{"compound": "2H-NbSe2", "space_group": "P63/mmc", "system": "-0.5% biaxial strain in the (0001) plane", "method": "PBE+D3(BJ)", "density of states within about 0.2 eV of the Fermi energy [states/eV per atom]": 0.842, "energy relative to the unstrained structure [meV atom⁻¹]": 0.691, "avg. in-plane stress (+ = tension) [GPa]": -0.883}
{"compound": "CSi7", "space_group": "Amm2", "system": "+1.2% biaxial strain in the (100) plane", "method": "LAK", "density of states within about 0.2 eV of the Fermi energy [states/eV per atom]": 0.031}
{"compound": "RuFe2Pt", "space_group": "P4/mmm", "method": "DFT-PBEsol", "remark": "not the ground state", "density of states within about 0.2 eV of the Fermi energy [states/eV per atom]": 1.653, "spin polarization P close to the Fermi level [%]": -21.46, "max. atomic spin moment ms [Bohr magnetons]": 2.929}
{"compound": "B2 CoGa", "space_group": "Pm-3m", "method": "DFT (r2SCAN)", "density of states within about 0.2 eV of the Fermi energy [states/eV per atom]": 0.526, "Fermi-surface average of vF [10⁵ m/s]": 2.636, "free-carrier plasma energy averaged over all directions [eV]": 4.100, "direction-averaged resistivity scaling figure of merit (ρ0λ) [10⁻¹⁶ Ω m²]": 15.49}
{"compound": "Ta2CrCN2", "space_group": "P-6m2", "system": "cell parameters taken from Ta2WCN2", "method": "DFT-PBE", "remark": "doubtful", "density of states within about 0.2 eV of the Fermi energy [states/eV per atom]": 0.488}
{"compound": "VWSe2Te2", "space_group": "P3m1", "method": "PBE+D3(BJ)", "density of states within about 0.2 eV of the Fermi energy [states/eV per atom]": 0.269, "spin polarization P close to the Fermi level [%]": -36.48, "max. atomic spin moment ms [Bohr magnetons]": 0.765}
{"compound": "NiW2", "space_group": "Fm-3m", "method": "DFT-PBEsol", "density of states within about 0.2 eV of the Fermi energy [states/eV per atom]": 1.228, "Fermi-surface average of vF [10⁵ m/s]": 3.911}
{"compound": "CoNiSi", "space_group": "F-43m", "method": "DFT-PBEsol", "density of states within about 0.2 eV of the Fermi energy [states/eV per atom]": 1.498, "Fermi-surface average of vF [10⁵ m/s]": 2.035, "spin polarization P close to the Fermi level [%]": -61.89, "max. atomic spin moment ms [Bohr magnetons]": 1.062}